Q: What does HSE06 hybrid DFT give for C12H22CdCl2N4S2 in P-1?
A: The computed VBM–CBM gap is 5.00 eV.

Q: What does r2SCAN+U+rVV10 give for MnInIBr4 in C2/m?
A: The energy above hull (E_hull) is 120 meV atom⁻¹, the theoretical density is 4.05 g/cm^3 and the formation energy with SOC is -0.914 eV atom⁻¹.

Q: What does r2SCAN meta-GGA give for CrIr in Cmmm?
A: The average Bader volume of Cr is 9.1 Å^3 and the average Bader volume of Ir is 17.8 Å^3.

Task: estimate the r2SCAN+rVV10 result for Na3La2PuS6 in C2/m.
Answer: CBM effective mass 21.00 m0

Q: What does r2SCAN+U give for V4O5F7 in P1?
A: The energy above hull (E_hull) is 28 meV atom⁻¹ and the theoretical density is 3.46 g/cm^3.

Task: estimate the r2SCAN meta-GGA result for BaRh6Sb4 in P-6m2.
Answer: 5p orbital population per Sb atom (occupied states) 3.3 and centre of gravity of the occupied Sb 5p states with respect to the Fermi energy -4.32 eV

Q: What does r2SCAN+rVV10 shifted to the HSE06 gap give for CeYO2I2 in P4mm?
A: The refractive index in the long-wavelength limit is 1.97, the high-frequency dielectric constant ε_∞ is 3.88, the refractive index n (λ = 589 nm) is 2.00, the birefringence in the long-wavelength limit is 0.087, the birefringence (λ = 589 nm) is 0.094 and the Abbe no. is 43.

Q: What does r2SCAN meta-GGA give for LiTlPtF6 in P-31c?
A: The m*_DOS (electrons) is 15 m0, the effective density of states at the conduction band edge at 300 K is 1.4e+21 per cm³, the energy separation to the next conduction band is 0.00 eV, the effective mass of holes is 2.7 m0, the density of states effective mass of holes is 4.9 m0 and the valence-band effective DOS at 300 K is 2.8e+20 per cm³.

Q: What does r2SCAN+U shifted to the HSE06 gap give for ZnCrP2O7 in P-1?
A: The RI at 589 nm (34° from the c axis) is 1.68, the n(589 nm) at 39° from the b axis is 1.71 and the principal refractive index at 589 nm (37° from a) is 1.73.

Task: estimate the HSE06 hybrid DFT result for Rb2PuHfTe4 in P2/m.
Answer: computed VBM–CBM gap 0.00 eV

Q: What does r2SCAN meta-GGA give for Y3Zn2Ga4 in C2/m?
A: The Y 4d partial density of states at the Fermi level per eV per Y atom is 0.88, the Zn 3d partial density of states at the Fermi level per eV per Zn atom is 0.017, the Ga 4s partial density of states at the Fermi level per eV per Ga atom is 0.013 and the Ga 4p partial density of states at the Fermi level per eV per Ga atom is 0.29.

Q: What does r2SCAN+rVV10 give for RbK2Tl2Cl5 in Immm?
A: The CBM effective mass is 1.10 m0.

Task: estimate the r2SCAN+rVV10 result for RbLiAc2S4 in Cmcm.
Answer: formation energy from the elements -2.15 eV atom⁻¹

Task: estimate the r2SCAN+U result for sidorenkite (Na3Mn(CO3)(PO4)).
Answer: single-crystal elastic constant C46 -0.3 GPa

Task: estimate the r2SCAN meta-GGA result for Zr4AlGeC2 in P-6m2.
Answer: unsigned quadrupole coupling constant (QCC) of Ge 107 MHz, Ge NQR frequency ν_NQR (highest line) 17.8 MHz, main component V_zz of the EFG tensor at C 0.15 ×10²¹ V/m² and asymmetry parameter of the electric field gradient at C 0.00

Task: estimate the r2SCAN meta-GGA result for TaMo6 in C2/m.
Answer: real permittivity ε′ at 633 nm -0.23 and imaginary part of the dielectric function at 633 nm 29